First-principles data

According to r2SCAN+D3(BJ), a neutral O vacancy (site 3 of 3) in LaBiRu2O6 [Imm2] (30-atom cell) has a density of states within about 0.4 eV of the Fermi energy of 0.333 states/eV per atom, a spin polarization near the Fermi level of -71.17 %, a net spin magnetic moment per cell of 5.998 Bohr magnetons and a largest local spin magnetic moment μ_spin of 0.909 Bohr magnetons.
At the r²SCAN level, an Au_{Mo} center in Mo₂C (dimolybdenum carbide) [P3̄1m] (x_Au = 5.56%) shows a density of states within about 0.4 eV of the Fermi energy of 0.571 states/eV per atom.